First-principles data

Within HSE06, BaSrPtI (space group P21/m) is found to have a density of states within about 0.4 eV of the Fermi energy of 0.361 states/eV per atom and an excess enthalpy over a mechanical mixture of P21/m Sr2PtI and P21/m Ba2PtI of -22.14 meV per atom.
Within HSE06, trigonal CdAuLaSb2 (space group P3m1) is found to have a formation enthalpy of -0.73 eV atom⁻¹.
cubic indium(III) nitride (InN) (space group F-43m) (+1.6% (001) biaxial strain) was studied in r²SCAN, where its wavenumber of the lowest-lying optical phonon at the Brillouin zone centre (negative if imaginary) equals 438.7 cm⁻¹.
chalcopyrite zinc tin antimonide (-2% uniaxial deformation along [110]) was studied in HSE06, where its cell volume per atom equals 31.4 Å³/atom.